crystal; space group; case; functional; work function [eV]
Mo₂Pd₃; -; (001)-oriented film, about 10 Å thick ({100} on the underlying cubic axes), with Ag for the outermost Pd; OFR2; 4.1
Zr₆GeSb₂; P6̄2m; (101̄0)-oriented surface, 19.5 Å film; HSE06 hybrid DFT; 3.7
W₇Mo₅; C2/m; (100)-oriented surface, 20.0 Å film; r2SCAN meta-GGA; 4.7
Ni₄AgAl₅; P4/mmm; (110)-oriented surface, 6.1 Å film; HSE06 hybrid DFT; 4.8